First-principles data

trigonal indium selenide (In₂Se) [#164]; BEEF-vdW; calculated band gap 0.00 eV
stannite Cu₂CdGeSe₄, -3.6% biaxial strain parallel to (001), zero out-of-plane strain; evGW0@r2SCAN; calculated band gap 0.77 eV; vs experiment: unstrained Cu2CdGeSe4 (α, stannite type, I-42m): band gap = 1.2 eV
rhombohedral Ag₂SnGeBr₆ [#146], under uniaxial strain of -1.5% in the [0001] direction; HSE; mean transverse strain 0.291 %
TiIrGe [P-6m2]; HSE; lowest optical phonon at the zone centre (negative if imaginary) 113.9 cm⁻¹
trigonal SrAl₂Si₂O₈ [#147]; r²SCAN; calculated smallest direct gap 5.680 eV
hexagonal vanadium nickel gallium carbide (V₄NiGaC₂) [#187]; r2SCAN+rVV10; formation energy -0.50 eV/atom
tetragonal Hg₂ZnSeTe₂ [#119]; PBEsol+D3; elastic constant C44 20.51 GPa; Poisson's ratio (Hill average) 0.369; longitudinal speed of sound in a polycrystal 3.089 km/s; transverse speed of sound in a polycrystal 1.409 km/s; elastic Debye temperature 153.2 K
orthorhombic Pt [#63]; PET-OMAD-S (machine-learned potential); energy relative to the fcc structure 58.68 meV/atom